formula, symmetry, case, functional, result
NaMg2Zr2TaN6, No. 70, (120) surface plane, r2SCAN meta-GGA, γ_surf 1.29 J/m^2
Zr5Ta4C5N4, No. 166, (01-18) surface plane, r2SCAN meta-GGA, WF 3.65 eV
Pt2BiSb (platinum bismuth antimonide), No. 187, "(11-20) surface plane, sites: 1", "RPA, on RPBE's structures", RPA adsorption energy of H -0.21 eV
Ca7Cu8NiO16 (calcium copper nickel oxide), No. 25, -, r2SCAN+U, calculated band gap 1.01 eV